Q: What does r2SCAN give for an O atom (bonded to 4 In; 3.17 Å from the defect) at interstitial H (charge +1; as a hydroxyl; nearest metals In at 2.6 Å, In at 2.7 Å, Zn at 2.9 Å, In at 3.2 Å and In at 3.3 Å) in amorphous phase of In-Ga-Zn-O with 4:2:3 cation stoichiometry (remark: not checked against measurements; a learned potential made the glass; without the cell's charged background, about 0.2 eV higher per unit of positive charge; with the core hole its sign may differ)?
A: The initial-state O 1s core-level shift (CLS) from the mean O binding energy in the defect-free film is 0.52 eV and the ΔEB(O 1s, initial state) with respect to the same site in the defect-free cell is 0.08 eV.

Q: What does r2SCAN give for an O atom (bonded to 2 In and 1 Ga; to 3 In and 1 Ga without the defect; 1.78 Å from the defect) at interstitial H (charge -1; as a hydroxyl; nearest metals In at 2.6 Å, In at 2.6 Å, In at 2.7 Å, Ga at 2.8 Å and In at 2.8 Å) in amorphous phase of In-Ga-Zn-O with 2:2:1 cation stoichiometry (remark: not checked against measurements; a learned potential made the glass; it may ionize in a larger cell; metals trap two of the electrons, and in HSE06 such forms are almost never as stable as charge +1; without the cell's charged background, about 0.2 eV higher per unit of positive charge; with the core hole its sign may differ)?
A: The initial-state O 1s core-level shift (CLS) from the mean O binding energy in the defect-free film is 0.35 eV and the ΔEB(O 1s, initial state) with respect to the same site in the defect-free cell is -0.58 eV.

Task: estimate the r2SCAN result for an O atom (neighbours Ga at 1.84 Å (which has 3 O), Zn at 1.96 Å (4 O), In at 2.07 Å (6 O); 3.0 Å from the defect) at an O vacancy (charge 0; the missing O was bonded to 1 Ga and 2 Zn; nearest metals Zn at 1.5 Å, Ga at 1.6 Å, Zn at 1.8 Å, Zn at 3.4 Å and In at 3.6 Å) in amorphous phase of In-Ga-Zn-O with 1:1:4 cation stoichiometry (remark: not checked against measurements; a learned potential made the glass; with the core hole its sign may differ).
Answer: initial-state O 1s core-level shift (CLS) from the mean O binding energy in the defect-free film -0.51 eV and ΔEB(O 1s, initial state) with respect to the same site in the defect-free cell -0.14 eV

Task: estimate the r2SCAN result for an O atom (bonded to 3 Ga; 3.03 Å from the defect) at an O vacancy (charge 0; the missing O was bonded to 1 In, 1 Ga and 2 Zn; nearest metals Zn at 1.7 Å, Ga at 1.8 Å, Zn at 2.3 Å, In at 2.4 Å and Zn at 2.9 Å) in a-InGaZnO4 obtained at a quenching rate of 3 K ps⁻¹ (remark: not checked against measurements; a learned potential made the glass; with the core hole its sign may differ).
Answer: initial-state O 1s core-level shift (CLS) from the mean O binding energy in the defect-free film -0.19 eV and ΔEB(O 1s, initial state) with respect to the same site in the defect-free cell 0.00 eV

Q: What does r2SCAN give for an O atom (bonded to 1 In and 2 Ga; 2.82 Å from the defect) at interstitial H (charge -1; as H on metal; nearest metals In at 1.9 Å, In at 1.9 Å, Ga at 2.7 Å, Ga at 2.8 Å and Ga at 3.3 Å) in amorphous In-Ga oxide (In:Ga = 1:2) (remark: not checked against measurements; a learned potential made the glass; usually not the lowest form at this charge; without the cell's charged background, about 0.2 eV higher per unit of positive charge; with the core hole its sign may differ)?
A: The initial-state O 1s core-level shift (CLS) from the mean O binding energy in the defect-free film is -0.51 eV and the ΔEB(O 1s, initial state) with respect to the same site in the defect-free cell is -0.10 eV.

Task: estimate the r2SCAN result for an O atom (bonded to 1 Ga and 3 Zn; 3.24 Å from the defect) at an O vacancy holding one H (charge -1; as H on metal; the missing O was bonded to 1 In, 1 Ga and 2 Zn; nearest metals Zn at 1.4 Å, Ga at 1.6 Å, Zn at 2.3 Å, In at 2.4 Å and Ga at 3.4 Å) in amorphous phase of In-Ga-Zn-O with 1:3:2 cation stoichiometry (remark: not checked against measurements; a learned potential made the glass; it may ionize in a larger cell; metals trap two of the electrons, and in HSE06 such forms are almost never as stable as charge +1; without the cell's charged background, about 0.2 eV higher per unit of positive charge; with the core hole its sign may differ).
Answer: initial-state O 1s core-level shift (CLS) from the mean O binding energy in the defect-free film 0.61 eV and ΔEB(O 1s, initial state) with respect to the same site in the defect-free cell 0.02 eV

Task: estimate the r2SCAN result for an O atom (bonded to 3 Ga; 3.75 Å from the defect) at interstitial H (charge -1; as a hydroxyl; nearest metals Ga at 2.0 Å, Ga at 2.5 Å, Ga at 2.5 Å, Ga at 3.1 Å and Ga at 3.7 Å) in amorphous Ga2O3 (a-Ga2O3) (remark: not checked against measurements; a learned potential made the glass; metals trap two of the electrons, and in HSE06 such forms are almost never as stable as charge +1; without the cell's charged background, about 0.2 eV higher per unit of positive charge; with the core hole its sign may differ).
Answer: initial-state O 1s core-level shift (CLS) from the mean O binding energy in the defect-free film 0.14 eV and ΔEB(O 1s, initial state) with respect to the same site in the defect-free cell 0.04 eV

Task: estimate the r2SCAN result for an O atom (bonded to 2 In and 2 Zn; 3.70 Å from the defect) at interstitial H (charge +1; as a hydroxyl; nearest metals Zn at 2.4 Å, Ga at 2.5 Å, In at 2.7 Å, Zn at 2.8 Å and Ga at 3.1 Å) in amorphous phase of In-Ga-Zn-O with 2:1:1 cation stoichiometry (remark: not checked against measurements; a learned potential made the glass; without the cell's charged background, about 0.2 eV higher per unit of positive charge; with the core hole its sign may differ).
Answer: initial-state O 1s core-level shift (CLS) from the mean O binding energy in the defect-free film 0.04 eV and ΔEB(O 1s, initial state) with respect to the same site in the defect-free cell 0.14 eV

Q: What does r2SCAN give for an O atom (bonded to 2 In and 2 Zn; 3.01 Å from the defect) at interstitial H (charge -1; as H on metal; nearest metals Zn at 1.7 Å, In at 1.9 Å, Ga at 2.4 Å, Zn at 3.2 Å and In at 3.3 Å) in amorphous phase of In-Ga-Zn-O with 3:1:2 cation stoichiometry (remark: not checked against measurements; a learned potential made the glass; usually not the lowest form at this charge; without the cell's charged background, about 0.2 eV higher per unit of positive charge; with the core hole its sign may differ)?
A: The initial-state O 1s core-level shift (CLS) from the mean O binding energy in the defect-free film is 0.23 eV and the ΔEB(O 1s, initial state) with respect to the same site in the defect-free cell is 0.11 eV.

Task: estimate the r2SCAN result for an O atom (bonded to 2 In, 1 Ga and 1 Zn; to 1 In, 1 Ga and 1 Zn without the defect; 2.58 Å from the defect) at an O vacancy holding two H (charge +2; as one H on metal and a hydroxyl; the missing O was bonded to 2 In, 1 Ga and 1 Zn; nearest metals Zn at 2.0 Å, Ga at 2.1 Å, In at 2.5 Å, In at 2.9 Å and Ga at 3.2 Å) in amorphous phase of In-Ga-Zn-O with 1:2:1 cation stoichiometry (remark: not checked against measurements; a learned potential made the glass; without the cell's charged background, about 0.2 eV higher per unit of positive charge; with the core hole its sign may differ).
Answer: initial-state O 1s core-level shift (CLS) from the mean O binding energy in the defect-free film 0.24 eV and ΔEB(O 1s, initial state) with respect to the same site in the defect-free cell 0.73 eV

Task: estimate the r2SCAN result for an O atom (bonded to 3 In and 1 Zn; to 2 In and 2 Zn without the defect; 2.70 Å from the defect) at interstitial H (charge -1; as H on metal; nearest metals Zn at 1.6 Å, Zn at 1.8 Å, In at 2.6 Å, In at 2.8 Å and Zn at 3.2 Å) in amorphous InZnO_x (In/Zn = 1/1) (remark: not checked against measurements; a learned potential made the glass; usually not the lowest form at this charge; includes a lasting rearrangement of the glass; without the cell's charged background, about 0.2 eV higher per unit of positive charge; with the core hole its sign may differ).
Answer: initial-state O 1s core-level shift (CLS) from the mean O binding energy in the defect-free film 0.11 eV and ΔEB(O 1s, initial state) with respect to the same site in the defect-free cell -0.03 eV

Task: estimate the r2SCAN result for an O atom (bonded to 1 In and 3 Zn; 3.38 Å from the defect) at an O vacancy (charge +2; the missing O was bonded to 1 In, 1 Ga and 2 Zn; nearest metals Zn at 2.0 Å, Ga at 2.1 Å, In at 2.3 Å, Zn at 2.8 Å and Zn at 3.0 Å) in amorphous phase of In-Ga-Zn-O with 5:1:6 cation stoichiometry (remark: not checked against measurements; a learned potential made the glass; without the cell's charged background, about 0.2 eV higher per unit of positive charge; with the core hole its sign may differ).
Answer: initial-state O 1s core-level shift (CLS) from the mean O binding energy in the defect-free film 0.22 eV and ΔEB(O 1s, initial state) with respect to the same site in the defect-free cell 0.18 eV

Task: estimate the r2SCAN result for an O atom (bonded to 2 In and 1 Ga; 3.12 Å from the defect) at an O vacancy (charge +2; the missing O was bonded to 3 In; nearest metals In at 2.3 Å, In at 2.5 Å, In at 2.6 Å, In at 2.6 Å and Ga at 3.5 Å) in amorphous InGaO_x (In/Ga = 3/1) (remark: not checked against measurements; a learned potential made the glass; without the cell's charged background, about 0.2 eV higher per unit of positive charge; with the core hole its sign may differ).
Answer: initial-state O 1s core-level shift (CLS) from the mean O binding energy in the defect-free film -0.17 eV and ΔEB(O 1s, initial state) with respect to the same site in the defect-free cell 0.24 eV

Task: estimate the r2SCAN result for an O atom (bonded to 3 Ga; 2.56 Å from the defect) at an O vacancy (charge 0; the missing O was bonded to 3 Ga; nearest metals Ga at 1.4 Å, Ga at 1.5 Å, Ga at 2.3 Å, Ga at 2.7 Å and Ga at 3.4 Å) in amorphous InGaO_x (In/Ga = 1/5) (remark: not checked against measurements; a learned potential made the glass; includes a lasting rearrangement of the glass; with the core hole its sign may differ).
Answer: initial-state O 1s core-level shift (CLS) from the mean O binding energy in the defect-free film 0.18 eV and ΔEB(O 1s, initial state) with respect to the same site in the defect-free cell 0.32 eV

Q: What does r2SCAN give for an O atom (neighbours Ga at 1.85 Å (which has 4 O), Zn at 1.91 Å (4 O), Zn at 1.98 Å (3 O); 2.44 Å from the defect) at an O vacancy (charge 0; the missing O was bonded to 1 Ga and 3 Zn; nearest metals Zn at 1.3 Å, Zn at 1.6 Å, Zn at 1.8 Å, Ga at 2.3 Å and Zn at 3.3 Å) in amorphous Ga-Zn oxide (Ga:Zn = 1:5) (remark: not checked against measurements; a learned potential made the glass; with the core hole its sign may differ)?
A: The initial-state O 1s core-level shift (CLS) from the mean O binding energy in the defect-free film is -0.14 eV and the ΔEB(O 1s, initial state) with respect to the same site in the defect-free cell is 0.28 eV.

Task: estimate the r2SCAN result for an O atom (bonded to 2 In and 1 Zn; 2.90 Å from the defect) at an O vacancy holding one H (charge -1; as H on metal; the missing O was bonded to 2 In, 1 Ga and 1 Zn; nearest metals In at 1.8 Å, In at 1.9 Å, In at 2.7 Å, In at 3.3 Å and Ga at 3.6 Å) in amorphous phase of In-Ga-Zn-O with 5:1:3 cation stoichiometry (remark: not checked against measurements; a learned potential made the glass; it may ionize in a larger cell; metals trap two of the electrons, and in HSE06 such forms are almost never as stable as charge +1; without the cell's charged background, about 0.2 eV higher per unit of positive charge; with the core hole its sign may differ).
Answer: initial-state O 1s core-level shift (CLS) from the mean O binding energy in the defect-free film -0.37 eV and ΔEB(O 1s, initial state) with respect to the same site in the defect-free cell 0.39 eV